{"compound": "monoclinic K3La3S3TeSe2", "space_group": "Cm", "method": "LDA", "remark": "doubtful: it includes the strain energy of another functional's geometry", "ΔE_mix vs. R3m KLaSSe and R3m KLaSTe [meV per atom]": 4.780}
{"compound": "monoclinic K3La3S3Te2Se", "space_group": "Cm", "method": "HSE06", "remark": "doubtful: it includes the strain energy of another functional's geometry", "ΔE_mix vs. R3m KLaSSe and R3m KLaSTe [meV per atom]": 3.707}